rev-vdW-DF2 predicts that a MoO2Br2 adsorbate on Si-terminated Mo3Si(110) bearing 5.9 I atoms nm⁻² (A = 1.35 nm²) (remark: the layer rearranges into a higher form than its reference, and a lower one may exist) has a d(Mo–O) in the adsorbate of 2.12 Å.